transition-state theory on rev-vdW-DF2//r2SCAN+rVV10 (no better than guessing on published processes) gives the initial uptake of bis(cyclopentadienyl)ruthenium with no inhibitor on bare Ru(0001) vs. bare amorphous HfO$_2$ (precursor supplied at 10 Pa) (remark: this method missed its lab check on sticking probabilities; first steps on ideal surfaces, not a film's selectivity; one patch of a glass that a learned potential made; the limits are for a further step that takes 1 s or no time; this approach missed its lab check on selectivity; uptake on Ru(0001) may be too high; uptake on bare HfO2 is rough) a lower bound on log10 of the Ru(0001)-to-bare-HfO$_2$ uptake rate ratio (350 °C) of 11.7 and a maximum estimated log10 of the Ru(0001) to bare HfO$_2$ uptake-rate ratio at 350 °C of 14.5.